First-principles data

DFT-LDA run on SrMnSi (P4/nmm), (100) slab, 5.9 Å film finished: electronic DOS in a window of about ±0.2 eV centered on the Fermi energy = 0.957 states/eV per atom, spin polarization ratio near the Fermi energy = 10.86 %, highest spin moment of any atom = 1.944 μB
WC run on CuAlSTe (Cc) finished: volume = 22.3 Å^3/atom
TM run on Sc₃Ru₂Ga (P4/mmm) finished: volume = 17.0 Å^3/atom
DFT (r2SCAN) run on Sr₄Mg₃ (Cmmm), silver replacing magnesium, 1 in 12 finished: ΔE_sub = 0.11 eV
rVV10 run on In3SeF7 (P3m1), sheet, 1 layer finished: formation energy per atom = -2.12 eV/atom
PBEsol+DMFT run on Fe2Co3Ga (P2/m) finished: largest paramagnetic-state d-shell local moment at long times = 2.483 μB, largest instantaneous d-shell magnetic moment = 2.718 μB
SevenNet-0 (machine-learned potential) run on YNi₄ZnSn₂ (R3̄m), (112̄0) slab, 8.4 Å film finished: specific surface energy = 1.04 J/m²
rev-vdW-DF2 run on Y₃Ru₂Au (P4/mmm), (110) slab, 12.0 Å film (remark: doubtful: it includes the strain energy of another functional's geometry) finished: specific surface energy = 1.56 J/m²
SOGGA11-X run on Rb2KTaNb2O9 (P3m1) finished: calculated bandgap energy = 5.70 eV
HSE12s run on Zr₂V₃Ir (P6₃/mmc) finished: electronic DOS in a window of about ±0.4 eV centered on the Fermi energy = 0.653 states/eV per atom
DFT-LDA run on Hf4Se5Te3 (Pm), sheet, 1 layer finished: electron work function = 5.21 eV
r2SCAN+D4 run on CaLa2ThN4 (I4/mmm), (100) surface, 12.8 Å film finished: EA = 1.69 eV
DFT-LDA run on moncheite (PtTe₂), cadmium replacing platinum, 1 in 9 finished: electronic DOS in a window of about ±0.4 eV centered on the Fermi energy = 0.435 states/eV per atom
optB88-vdW run on Sc5AuCu4 (P4/mmm), (101) surface, 12.7 Å film finished: electronic DOS in a window of about ±0.2 eV centered on the Fermi energy = 0.825 states/eV per atom
DFT (PBEsol) run on NiCuGa₄ (Fmmm), zinc replacing nickel, 1 in 4 finished: ΔE_sub = 1.16 eV
DFT (r2SCAN) run on elpasolite K₂LiAlH₆, cobalt replacing lithium, 1 in 4 finished: net spin magnetic moment per cell = 2 μB, highest spin moment of any atom = 1.817 μB
AM05 run on Ga3Al3PAs5 (P1), Si substituting for As (site 2 of 5), 1 in 10 (remark: doubtful: it includes the strain energy of another functional's geometry) finished: ΔE_sub = 1.85 eV
DFT-LDA run on TiFeNiAl (F4̄3m), neutral iron vacancy, 32-atom cell, from the pure elements (remark: doubtful: it includes the strain energy of another functional's geometry) finished: defect formation enthalpy ΔH_f = 1.06 eV
LAK run on TlHgInBrCl5 (P1) finished: average electron effective mass = 0.94 m_e
DFT (r2SCAN) run on Y₃Pd₃Zn₂Cd (Amm2) finished: electronic DOS in a window of about ±0.4 eV centered on the Fermi energy = 0.638 states/eV per atom, enthalpy of mixing ΔH_mix from the P6̄2m end members YPdZn and YPdCd = 1.233 meV atom⁻¹
DFT (PBEsol) run on VCo₆Ge (P4/mmm) finished: electronic DOS in a window of about ±0.4 eV centered on the Fermi energy = 1.279 states/eV per atom, spin polarization ratio near the Fermi energy = -36.18 %, highest spin moment of any atom = 1.478 μB
DFT (r2SCAN) run on Pb3Sc4O9 (R-3m) (remark: doubtful) finished: hole conductivity effective mass (directional harmonic mean) = 1.765 m_e
MEAM (force field) run on Cr₈Co (I4/mmm), (110) slab, 11.9 Å film finished: specific surface energy = 2.20 J/m²
DFT-LDA run on half-Heusler HfRhAs (F-43m) (remark: doubtful: the gap is so narrow that the bands may be inverted) finished: hole conductivity effective mass (directional harmonic mean) = 0.198 m_e